Calculated properties

We ran r2SCAN on GaP$_2$O$_6$F [C2/c] and found that its splitting of the top two valence bands is 0.04 eV. When NaSrPO4 [Pnma] is calculated with r2SCAN, the E above hull is 6 meV/atom, the cohesive energy of the solid is 5.38 eV per atom and the density is 3.68 g/cm^3. We ran r2SCAN on Sc$_2$NiSi$_3$ [Fmmm] and found that its worst-axis resistivity scaling figure of merit ρ$_0$ × λ is 19.3 ×10⁻¹⁶ Ω m². We ran HSE06 on NaPrFeH$_6$ [P3m1] (remark: 4f levels left out) and found that its theoretical E$_g$^dir is 2.97 eV. When AlPO$_4$ [C2] is calculated with r2SCAN, the effective hole mass along a direction tilted 6° from the normal to the b–c plane is 13 m_0, the m$_h$* along b is 23 m_0 and the hole band mass in a direction inclined at 6° to [001] is 30 m_0. When TlSbH2Cl8 [P-1] is calculated with r²SCAN+rVV10, the minimum H–Cl interatomic distance is 1.30 Å, the minimum Sb–Cl interatomic distance is 2.38 Å and the minimum Tl–Cl interatomic distance is 3.16 Å. We ran r2SCAN on Rb$_2$In$_7$Bi [P$\bar{4}$m2] and found that its plasma frequency is 3.60 eV, its root-mean-square Fermi velocity is 7.08 ×10⁵ m/s, its ρ$_{0λ}$ product is 29.0 ×10⁻¹⁶ Ω m², its minimum plasma frequency is 1.58 eV, its largest principal plasma frequency is 4.27 eV and its electrical resistivity times electron mean free path (ρ·λ) for transport along the best axis is 20.9 ×10⁻¹⁶ Ω m². We ran r2SCAN on YRu$_2$P$_2$ [I4/mmm] and found that its ε$_2$^inter(3 eV) is 13 and its ε$_2$^inter(5 eV) is 11.